First-principles data

compound	case	theory	remark	result
the gas-phase reaction Al(OiPr)3 + NH3 → Al(NH2)(OiPr)2 + iPrOH	-	ωB97M-V//PBE0-D3(BJ)	not checked against measurements; the saddle lies below the separated products; the reactants first form a complex; the barrier from the reactants' complex may be much higher	activation enthalpy at 298 K (one step, from separated reactants) -32.9 kJ/mol; Gibbs energy of activation at 298 K and 1 bar (one step, from separated reactants) 13 kJ/mol; Gibbs energy of activation at 500 K and 1 bar (one step, from separated reactants) 43 kJ/mol; Gibbs energy of activation at 700 K and 1 bar (one step, from separated reactants) 73 kJ/mol
exchange reaction SiHCl₃(g) + Al(CH₃)₃(g) → SiHCl₂CH₃(g) + Al(CH₃)₂Cl(g)	-	CCSD(T)//ωB97X-D3(BJ)	not checked against measurements	activation enthalpy at 298 K (from separated reactants, singlet path) 67.5 kJ/mol
the gas-phase reaction AlH3 + H2S → AlH2(SH) + H2	-	ωB97M(2)//PBE0-D3(BJ)	not checked against measurements; the barrier from the reactants' complex may be much higher	activation enthalpy at 298 K (one step, from separated reactants) 7.5 kJ/mol
the gas-phase oxidative addition IrCl(CO)3 + H2 → IrH2Cl(CO)3	-	ωB97M-V//ωB97X-D3(BJ)	this method missed its lab check on activation energies	activation enthalpy at 298 K (from separated reactants, singlet path) 41.2 kJ/mol
gas-phase reaction WO2F2 + NH3 → WO2F(NH2) + HF	-	r2SCAN-D4//PBE0-D3(BJ)	not checked against measurements; the saddle lies below the separated products; the barrier from the reactants' complex may be much higher	activation enthalpy at 298 K (one step, from separated reactants) 28.7 kJ/mol
gas-phase reaction Si(OCH3)3(CH2CH2CH3) + cyclo[NHSiH2NHSiH2] → Si(OCH3)2(CH2CH2CH3)(cyclo[NSiH2NHSiH2]) + CH3OH	second reactant: a molecular model of a silazane ring of two Si; surface modeled: silicon nitride	r2SCAN-D4//ωB97X-D3(BJ)	not checked against measurements; a structure keeps a stray imaginary mode	activation enthalpy at 298 K (from separated reactants, singlet path) 106.9 kJ/mol
gas-phase reaction Rh(Me-amd)3 + NH3 → Rh(NH2)(Me-amd)2 + HMe-amd	Me-amd: N,N'-dimethylacetamidinato	ωB97M-V//PBE0-D3(BJ)	not checked against measurements; the saddle lies below the separated products; the reactants first form a complex; the barrier from the reactants' complex may be much higher	activation enthalpy at 298 K (one step, from separated reactants) -29.4 kJ/mol; Gibbs energy of activation at 298 K and 1 bar (one step, from separated reactants) 27 kJ/mol; Gibbs energy of activation at 500 K and 1 bar (one step, from separated reactants) 63 kJ/mol; Gibbs energy of activation at 700 K and 1 bar (one step, from separated reactants) 98 kJ/mol
insertion SiH₃N(CH₃)₂(g) + SiF₂(g) → CH₃N(CH₃)SiH₂SiHF₂(g)	-	PBE0-D3(BJ)//ωB97X-D3(BJ)	the same calculation in ωB97M-V missed its lab check on activation energies	activation enthalpy at 298 K (from separated reactants, singlet path) 42.5 kJ/mol
gas-phase reaction Y(OiPr)3 + H2O → Y(OH)(OiPr)2 + iPrOH	-	r2SCAN-D4//PBE0-D3(BJ)	not checked against measurements; the saddle lies below the separated products; the reactants first form a complex; the barrier from the reactants' complex may be much higher	activation enthalpy at 298 K (one step, from separated reactants) -88.8 kJ/mol
gas-phase protolysis MoO2Cl2 + HN(CH3)2 → MoO2(N(CH3)2)Cl + HCl	-	ωB97M-V//ωB97X-D3(BJ)	this method missed its lab check on activation energies	activation enthalpy at 298 K (from separated reactants, singlet path) 38.3 kJ/mol
the gas-phase reaction GeMe3(NHEt) → GeHMe3 + HN=CHMe	-	r2SCAN-D4//PBE0-D3(BJ)	not checked against measurements	activation enthalpy at 298 K (one step) 283.2 kJ/mol
gas-phase reaction SiCl3(OtBu) → SiCl3(OH) + Me2C=CH2	-	CCSD(T)//PBE0-D3(BJ)	not checked against measurements	activation enthalpy at 298 K (one step) 202.9 kJ/mol
gas-phase reaction Sn(hmds)2 + HF → SnF(hmds) + SiMe3(NHSiMe3)	hmds: bis(trimethylsilyl)amido	ωB97M-V//PBE0-D3(BJ)	not checked against measurements; the reactants first form a complex; the barrier from the reactants' complex may be much higher	activation enthalpy at 298 K (one step, from separated reactants) -33.7 kJ/mol; Gibbs energy of activation at 298 K and 1 bar (one step, from separated reactants) 10 kJ/mol; Gibbs energy of activation at 500 K and 1 bar (one step, from separated reactants) 41 kJ/mol; Gibbs energy of activation at 700 K and 1 bar (one step, from separated reactants) 72 kJ/mol
formation of Ti(N(CH₃)₂)F₃ and SiH₃F from TiF₄ and SiH₃N(CH₃)₂ by gas-phase ligand exchange	-	PBE0-D3(BJ)//ωB97X-D3(BJ)	not checked against measurements	activation enthalpy at 298 K (from separated reactants, singlet path) 3.1 kJ/mol
gas-phase reaction cyclo[C(CH2CH3)CH2CH2CH2CH2CH] → cyclo[C(CH2CH3)CHCH2CH2CHCH] + H2	-	CCSD(T)//PBE0-D3(BJ)	the same calculation in ωB97M-V missed its lab check on main-group barriers	activation enthalpy at 298 K (one step) 260.3 kJ/mol
gas-phase reaction Hf(MeCp)2(CH3)2 + cyclo[OSiH2OSiH2] → Hf(OSiH2OSiH2CH3)(MeCp)2(CH3)	second reactant: a molecular model of a siloxane ring of two Si; surface modeled: silica	PBE0-D3(BJ)//ωB97X-D3(BJ)	not checked against measurements	activation enthalpy at 298 K (from separated reactants, singlet path) 3.6 kJ/mol
the gas-phase reaction Co(iPr-amd)2 + NH3 → Co(NH2)(iPr-amd) + HiPr-amd	iPr-amd: N,N'-diisopropylacetamidinato	PBE0-D3(BJ)	not checked against measurements; the saddle lies below the separated products; the reactants first form a complex; the barrier from the reactants' complex may be much higher	activation enthalpy at 298 K (one step, from separated reactants) -23.9 kJ/mol; activation entropy at 298 K and 1 bar (one step, from separated reactants) -174 J/(mol K)
gas-phase reaction MoOCl4 + Si(OH)2(OSiH3)2 → MoO(OSi(OH)(OSiH3)2)Cl3 + HCl	second reactant: a molecular model of a geminal silanol; surface modeled: silica	ωB97M-V//ωB97X-D3(BJ)	not checked against measurements	activation enthalpy at 298 K (from separated reactants, singlet path) 2.4 kJ/mol
formation of WF₅ and SiH₃F from WF₆ and SiH₃ via gas-phase abstraction	-	PBE0-D3(BJ)//ωB97X-D3(BJ)	the same calculation in ωB97M-V missed its lab check on activation energies; strong spin-orbit coupling is left out	activation enthalpy at 298 K (from separated reactants, doublet path) 20.1 kJ/mol
gas-phase reaction RuO3 → RuO + O2	-	ωB97M-V//PBE0-D3(BJ)	this method missed its lab check on main-group barriers; the saddle lies below the separated products; unsure, as CCSD(T) disagrees; spin-contaminated; the products need a change of spin	activation enthalpy at 298 K (one step) 283.7 kJ/mol
gas-phase reaction Si(vinyl)Cl3 → SiHCl3 + C2H2	-	PBE0-D3(BJ)	not checked against measurements	activation enthalpy at 298 K (one step) 371.6 kJ/mol; activation entropy at 298 K and 1 bar (one step) -6 J/(mol K)
the gas-phase reaction Al(CH2CHCH2)(C2H5)2 → AlH(CH2CHCH2)(C2H5) + C2H4	-	PBE0-D3(BJ)	the same calculation in ωB97M-V missed its lab check on main-group barriers; a bond opens before this saddle, over an unknown barrier	activation enthalpy at 298 K (one step) 133.8 kJ/mol; activation entropy at 298 K and 1 bar (one step) -7 J/(mol K)
silyl-transfer reaction RhH(CO)₄ + SiH₄ → Rh(SiH₃)(CO)₄ + H₂ in the gas phase	-	r2SCAN-D4//ωB97X-D3(BJ)	not checked against measurements	activation enthalpy at 298 K (from separated reactants, singlet path) 194.1 kJ/mol
gas-phase reaction SiH3(nPr) → SiH2 + C3H8	-	CCSD(T)//PBE0-D3(BJ)	the same calculation in ωB97M-V missed its lab check	activation enthalpy at 298 K (one step) 288.4 kJ/mol